Formula; Symmetry; System; measured; Method; Remark; Result
HfS2; Fd-3m; -; -; rev-vdW-DF2; -; average volume per atom 22.4 Å^3/atom
Ge3Cl2Br4; P-3m1; biaxial ε∥ = +3.6%, (0001) plane; -; rev-vdW-DF2; -; average volume per atom 29.2 Å^3/atom
IrVTa5Sb; Pmm2; -; -; PBEsol+DMFT; -; calculated band gap Eg 0.00 eV
CuAuO; P21/m; -; -; r²SCAN; -; "ρ_calc 10.13 g/cm³; avg. NN distance rNN 1.917 Å; lattice parameter a 4.523 Å; cell length b 6.457 Å; c lattice constant 6.235 Å; cell angle beta (conventional cell) 95.00 degrees"
Ta2HfSi2C5; R3m; -; -; PET-OMAD-S (machine-learned potential); -; heat of formation 0.02 eV per atom
PbNb4C2; R-3m; -; -; PET-MAD-S 1.6 (machine-learned potential); -; average volume per atom 15.5 Å^3/atom
wurtzite CdO; P63mc; started as wurtzite; CdO (halite, Fm-3m): bulk modulus 148 GPa (static compression); DFT-LDA; -; bulk modulus K 113 GPa
PbSO3; P21/m; +2.4% [010]/[100] shear strain; -; HSE06@PBE; -; calculated band gap Eg 4.36 eV
Bi4SeSTe4; Pm; -; -; r2SCAN+D3(BJ); -; electron effective mass 0.20 mₑ
VSe2; R-3m; on the lattice of SnSe2; -; vdW-DF-C09; -; magnetization M 0.38 μB/atom
Ba3SrNi2Sb2O12; P-4m2; on the lattice of Ba3SrNi2Bi2O12; -; GGA-PBEsol; doubtful; "index of refraction at 589 nm 1.192; extinction coefficient at 589 nm 1.385; index of refraction at 193 nm 2.323; extinction coefficient at 193 nm 0.446"
GaIn5P4Sb2; Pmm2; biaxial ε∥ = +1.6%, (010) plane; -; r²SCAN; -; average volume per atom 28.2 Å^3/atom
HgCd2MgTe4; P3m1; P3m1 configuration, 30% heteroatomic pairs; -; BEEF-vdW; -; heat of formation -0.45 eV per atom
TmLiSe2; R-3m; -; -; SevenNet-l3i5 (machine-learned potential); -; bulk modulus K 40 GPa
Mo2SSe2Te; P3m1; biaxial ε∥ = +2%, (0001) plane; -; GW (G0W0@HSE06); -; calculated minimum direct energy gap 0.860 eV
TiK2N2; P-3m1; biaxially strained by +2.4% in the (0001) plane, cell otherwise fixed; -; r2SCAN+rVV10; -; "density of states N(E) averaged over approximately EF ± 0.2 eV 0.479 states/eV per atom; ΔE vs. the undeformed cell 11.57 meV per atom; mean in-plane stress σ∥ (positive = tensile) 4.136 GPa"
YScCO; P63mc; -; -; GGA-PBEsol; -; extinction coefficient at 193 nm 1.478
CuAu-I-type MnPt; -; -; ordered moment 4.3 μB (for Mn, atomically ordered); r²SCAN; -; highest spin moment of any atom 4.109 μB
GaNiZr4; P4/mcc; -; -; GGA-PBEsol; -; average volume per atom 18.8 Å^3/atom
Ga3In5P8; C2/m; -; -; GGA-PBEsol; -; average volume per atom 18.9 Å^3/atom
MnGaLi2Se4; P2/m; spin polarization neglected; -; AM05; -; density of states N(E) averaged over approximately EF ± 0.4 eV 0.823 states/eV per atom
Rb2TeSeS4; P1; uniaxially strained by +2.4% along [001]; -; r²SCAN; -; "ΔE vs. the undeformed cell 0.686 meV per atom; uniaxial stress (tension positive) 0.276 GPa"
Ti4Si3O; Cmmm; -; -; r²SCAN; -; average volume per atom 14.8 Å^3/atom
SiGe4C3; I-42m; biaxial ε∥ = +1.5%, (100) plane; -; SCAN+rVV10; -; average volume per atom 14.3 Å^3/atom